Calculated properties

Within r²SCAN+rVV10, Ti3Pt2NiGe3 [P3m1] is found to have a hole mass (harmonic mean over directions) of 0.765 m_e.